{"compound": "the gas-phase ligand exchange Ni(tmeda)Cl2 + AlH(CH3)2 → NiH(tmeda)Cl + Al(CH3)2Cl", "system": "tmeda: tetramethylethylenediamine", "method": "ωB97X-D3(BJ)", "length of the newly formed Al–Cl bond in the second product [Å]": 2.11, "Al–Cl Mayer bond order in the second product (new bond)": 1.14, "Hirshfeld charge on Al in the second product [e]": 0.58}
{"compound": "pristine Cu(111)", "system": "reaction [C4H9S]* + Hf(OiPr)4 → OiPr* + [C4H9S]Hf(OiPr)3* (Hf(OiPr)4 = tetraisopropoxohafnium) at a full inhibitor layer of butanethiol (bound by BuSH → C4H9S* + ½ H2; 6.1 per nm²), at a gas pressure of 10 Pa, in a 1.48 nm² simulation cell", "method": "transition-state theory on r²SCAN+rVV10", "remark": "not checked against measurements; a higher saddle may lie on the way; a product has no bond to the surface, and might desorb; a surface atom is drawn up, over an unknown barrier; an inhibitor lifts off the surface, over an unknown barrier; an unconfirmed saddle; the product can fall back, so it assumes a further step that takes 1 s; the separated products may be too high; with estimated vibrations", "log10(r_net / s⁻¹) per site at 150 °C, competing reactions neglected": -46.6, "log10(r_net / s⁻¹) per site at 250 °C, competing reactions neglected": -41.0, "log10(r_net / s⁻¹) per site at 350 °C, competing reactions neglected": -37.2}
{"compound": "clean silicon (001) surface with a 2×1 reconstruction", "system": "reaction AsH3(g) → AsH2* + H* (dissociative adsorption; AsH2 goes to the Si atom and H to the Ge atom) at neighbouring atoms of two dimers in one row (bare Si and bare Ge), 2.36 nm² slab cell", "method": "r²SCAN+rVV10", "remark": "a state with two lone dangling bonds may have a lower, spin-polarized form", "change in zero-point energy from the separated reactants to the product [eV]": 0.06}
{"compound": "amorphous indium gallium zinc oxide with an atomic ratio of In:Ga:Zn = 2:1:1", "system": "In atom (neighbours O at 2.01, 2.10, 2.16, 2.32 and 2.45 Å; nearest metal In at 3.08 Å), quenched structure 3, no defects", "method": "r²SCAN ΔSCF", "remark": "not checked against measurements; a learned potential made the glass", "In 3d core-level binding energy shift relative to the In average in the defect-free film [eV]": 0.73}